Simulation summary

Compound; Symmetry; System; Functional; Remark; Result
Sc2NO; C2/c; (110) surface, 9.5 Å film; BEEF-vdW; -; density of states within about 0.2 eV of the Fermi energy 0.368 states/eV per atom
HfPTe; Immm; -; HSEsol; -; density of states within about 0.2 eV of the Fermi energy 0.068 states/eV per atom
TaNb₂CrN₂ (100); P4/nmm; 4.6-Å-thick slab; r2SCAN; -; density of states within about 0.2 eV of the Fermi energy 0.674 states/eV per atom
Ti₂Mo₂Ru (110); I4/mmm; 8.7-Å-thick slab; HSE06; -; density of states within about 0.2 eV of the Fermi energy 0.499 states/eV per atom
Nb₅Pd₄Au; P4/mmm; -; HISS; -; density of states within about 0.2 eV of the Fermi energy 0.617 states/eV per atom
CaRhZn (010); Pnma; 6.6-Å-thick slab; PBEsol; -; density of states within about 0.2 eV of the Fermi energy 0.483 states/eV per atom
Sr2RhZn; R3m; (11-20) surface, 8.6 Å film; HSE12s; doubtful; density of states within about 0.2 eV of the Fermi energy 0.507 states/eV per atom
Sc₃CAs (100); Cmcm; 5.3-Å-thick slab; SOGGA; -; density of states within about 0.2 eV of the Fermi energy 0.865 states/eV per atom
Ba₂PdSn₆; P3̄m1; -; HSE12s; -; density of states within about 0.2 eV of the Fermi energy 0.327 states/eV per atom
FeAl₆Ge₂; P6̄2m; -; HSE12; -; density of states within about 0.2 eV of the Fermi energy 0.213 states/eV per atom
Np₂Rh₂In (100); P4/mbm; 11.2-Å-thick slab; PBEsol; -; "density of states within about 0.2 eV of the Fermi energy 2.739 states/eV per atom; spin polarization P close to the Fermi level 75.06 %; largest local spin magnetic moment μ_spin 3.419 μ_B"
La4AuAg2Ga; R-3m; (10-10) surface, 6.1 Å film; PBEsol; -; density of states within about 0.2 eV of the Fermi energy 0.853 states/eV per atom
WCu₄Al₃; -; (110) slab, ca. 8 Å thick; BEEF-vdW; -; density of states within about 0.2 eV of the Fermi energy 0.245 states/eV per atom
TiWB₂ (010); Pmc2₁; 4.5-Å-thick slab; r²SCAN+SOC; -; density of states within about 0.2 eV of the Fermi energy 0.419 states/eV per atom
RuIr₄ (100); I4/m; 15.1-Å-thick slab; LDA; -; density of states within about 0.2 eV of the Fermi energy 1.125 states/eV per atom
ZrPdSb (001); Pnma; 15.8-Å-thick slab; PBEsol; -; density of states within about 0.2 eV of the Fermi energy 0.572 states/eV per atom
YSc₄Pd₅ (101); P4/mmm; 6.5-Å-thick slab; r2SCAN; -; density of states within about 0.2 eV of the Fermi energy 0.768 states/eV per atom
Sr₃PdCu; P2₁/m; -; LDA; -; density of states within about 0.2 eV of the Fermi energy 0.528 states/eV per atom
Sc3Se2S2; C2/m; -; PBEsol; -; density of states within about 0.2 eV of the Fermi energy 0.281 states/eV per atom
Ta₈V (100); I4/mmm; 9.7-Å-thick slab; optB88-vdW; -; density of states within about 0.2 eV of the Fermi energy 0.876 states/eV per atom
Ba₂ZnAl₂ (010); Immm; 6.8-Å-thick slab; HSE06; doubtful; density of states within about 0.2 eV of the Fermi energy 0.700 states/eV per atom
TaNbW₂ (110); Fm3̄m; 11.3-Å-thick slab; PBEsol; -; density of states within about 0.2 eV of the Fermi energy 0.787 states/eV per atom
MgLaPt2Al2; P-3m1; (10-10) surface, 11.4 Å film; r2SCAN; -; density of states within about 0.2 eV of the Fermi energy 0.588 states/eV per atom
Ni₂AuIn₄ (101̄1); R3̄m; 10.7-Å-thick slab; LDA; -; density of states within about 0.2 eV of the Fermi energy 0.459 states/eV per atom